{"formula": "Y₂InCu", "sg": "P4/mmm", "xc": "r²SCAN", "lattice constant a [Å]": 5.118, "lattice constant c [Å]": 3.686}
{"formula": "zinc-blende ZnO(110)", "case": "9.8 Å film", "xc": "PBE0@PBE", "calculated band gap [eV]": 3.42, "observed": "bulk ZnO (zinc blende, F-43m): band gap = 3.27 eV"}